We ran LDA (VWN) on RuGe(110) surface in Pm-3m, #221 (12.7 Å thin film) (remark: doubtful: it includes the strain energy of another functional's geometry) and found that its surface formation energy is 1.64 J m⁻².
When BaPtSi3(100) surface in I4mm, #107 (6.6 Å thin film) is calculated with DFT (PBEsol), the surface formation energy is 1.01 J m⁻².
We ran PBE+D3(BJ) on β-Ge3N4(0001) surface in P63/m, #176 (4.7 Å thin film) (remark: doubtful: it includes the strain energy of another functional's geometry) and found that its surface formation energy is 2.24 J m⁻².
When MnZnS2(11-20) surface in P3m1, #156 (5.8 Å thin film) is calculated with DFT-LDA (remark: not the ground state; doubtful: it includes the strain energy of another functional's geometry), the surface formation energy is 0.66 J m⁻².
We ran RPBE on NaCl-type CsF(110) surface (8.5 Å thin film) (remark: doubtful: it includes the strain energy of another functional's geometry) and found that its surface formation energy is 0.14 J m⁻².
When AgInTe2(11-20) surface in R3m, #160 (9.2 Å thin film) is calculated with PW91 (remark: doubtful: it includes the strain energy of another functional's geometry), the surface formation energy is 0.15 J m⁻².
We ran DFT (PBEsol) on tetragonal AgInSe2(110) surface (8.6 Å thin film) and found that its surface formation energy is 0.33 J m⁻².
When FeB-type TiSi(100) surface in Pnma, #62 (16.3 Å thin film) is calculated with DFT (PBE), the surface formation energy is 2.33 J m⁻².
When Ca3In2As4(001) surface in Pnnm, #58 (4.3 Å thin film) is calculated with DFT (PBEsol), the surface formation energy is 0.77 J m⁻².
When CaPbTe2(11-20) surface in R-3m, #166 (9.0 Å thin film) is calculated with RPBE (remark: doubtful: it includes the strain energy of another functional's geometry), the surface formation energy is 0.29 J m⁻².
When CuPt-ordered InGaAs2(11-20) surface (10.4 Å thin film) is calculated with DFT (PBE) (remark: doubtful: it includes the strain energy of another functional's geometry), the surface formation energy is 0.45 J m⁻².
As measured, SiO2 (amorphous) has a mean surface energy of 0.259 J/m² (296 K, surface enthalpy, dried precipitated silica gel, heat of solution calorimetry). When rutile-type SiO2(001) surface (4.0 Å thin film) is calculated with SevenNet-l3i5 (machine-learned potential), the surface formation energy is 2.77 J m⁻².